Relaxed structures from a DFT study of the aqueous cleavage of the Si-N bond of Si(NH2)(OH)2-NHSiH3 (a cluster model of silicon nitride) by H2F3⁻; 3 further explicit waters

They can include metastable forms and fragments. Learned potentials proposed many of the starting structures.

The reactants' complex (3 F, 16 H, 2 N, 5 O and 2 Si atoms, charge -1, singlet), relaxed in B3LYP-D4 in a continuum of water:
28
pbc="F F F"
N -0.405 1.049 0.334
Si -0.208 -0.765 0.419
O 1.179 -1.044 -0.365
O -0.155 -1.178 1.986
N -1.585 -1.477 -0.256
Si -2.891 -2.339 0.489
F -0.327 1.636 -2.249
F 3.319 2.343 -0.124
F 1.815 2.118 1.61
O 1.797 0.079 3.297
O 2.107 0.762 -2.025
O -1.49 -0.531 -3.106
H -1.274 1.367 0.777
H -0.424 1.374 -0.679
H 1.575 -0.378 -1.012
H 0.576 -0.78 2.54
H -1.678 -1.318 -1.271
H -3.893 -2.625 -0.567
H -2.445 -3.622 1.091
H -3.533 -1.544 1.568
H 2.641 2.244 0.683
H 2.575 1.386 -1.43
H 2.642 -0.394 3.257
H 0.384 1.545 0.807
H 1.22 1.183 -2.204
H 1.909 0.865 2.704
H -2.362 -0.288 -3.449
H -1.072 0.331 -2.824

The products' complex (3 F, 16 H, 2 N, 5 O and 2 Si atoms, charge -1, singlet), relaxed in B3LYP-D4 in a continuum of water:
28
pbc="F F F"
N -0.196 -0.64 1.345
Si -0.228 -2.438 0.597
O 1.166 -2.709 1.488
O -0.198 -1.902 -0.951
N -2.032 1.302 0.004
Si -1.831 2.847 0.751
F 0.137 0.529 -1.704
F -0.317 -4.058 0.11
F -1.691 -2.585 1.343
O 3.359 -0.911 1.04
O 2.022 1.283 -0.098
O -0.023 0.799 -4.293
H 0.665 -0.128 1.122
H -0.262 -0.666 2.367
H 1.506 -3.614 1.42
H 0.101 -0.088 -4.66
H -0.078 -0.939 -1.189
H -2.681 2.902 1.966
H -0.4 2.978 1.128
H -2.181 4.024 -0.096
H -0.977 -0.045 1.003
H -2.981 0.997 -0.216
H 2.641 -1.549 1.222
H 2.903 -0.133 0.649
H 1.3 1.034 -0.742
H 1.628 1.957 0.476
H -1.395 1.078 -0.774
H 0.044 0.678 -3.308

An intermediate (3 F, 16 H, 2 N, 5 O and 2 Si atoms, charge -1, singlet), relaxed in B3LYP-D4 in a continuum of water:
28
pbc="F F F"
N 0.176 0.931 -1.557
Si 0.199 1.038 0.43
O 1.824 0.605 0.283
O -0.893 -0.218 0.552
N -0.32 2.684 0.342
Si -0.572 3.751 1.679
F 0.262 -1.937 -2.598
F 0.311 1.135 2.135
F -1.759 -1.663 -1.56
O 0.328 -2.561 1.528
O -1.741 -3.861 0.108
O 2.139 -2.065 -0.579
H 0.827 1.609 -1.964
H -0.745 1.134 -1.959
H 2.297 0.611 1.129
H -1.241 -0.663 -0.252
H -0.512 3.096 -0.569
H 0.66 4.015 2.466
H -1.614 3.276 2.626
H -1.032 5.047 1.112
H -0.725 -1.833 -2.123
H -1.006 -3.54 0.676
H 1.031 -2.538 0.84
H 0.453 0.011 -1.921
H -1.85 -3.127 -0.532
H -0.146 -1.717 1.365
H 2.131 -1.117 -0.32
H 1.519 -2.103 -1.336

An intermediate (3 F, 16 H, 2 N, 5 O and 2 Si atoms, charge -1, singlet), relaxed in B3LYP-D4 in a continuum of water:
28
pbc="F F F"
N 0.405 -3.495 -0.107
Si -0.18 -1.668 0.192
O 1.141 -1.429 1.13
O -0.233 -1.465 -1.437
N -0.901 0.127 0.546
Si -2.641 0.327 0.932
F 1.072 0.804 2.313
F -0.4 1.028 -2.057
F -1.518 -2.307 0.909
O -0.408 3.417 -0.796
O 2.211 1.132 -1.746
O 1.918 2.615 0.623
H 0.516 -4.015 0.769
H -0.25 -4.026 -0.689
H 1.205 -0.557 1.634
H -0.351 -0.536 -1.782
H -0.48 2.596 -1.334
H -3.43 -0.37 -0.103
H -2.886 -0.222 2.28
H -2.939 1.776 0.91
H 1.312 -3.526 -0.584
H -0.313 0.552 1.3
H -0.691 0.689 -0.303
H 0.37 3.234 -0.223
H 2.49 0.218 -1.589
H 1.232 1.076 -1.91
H 2.137 2.079 -0.172
H 1.612 1.946 1.293
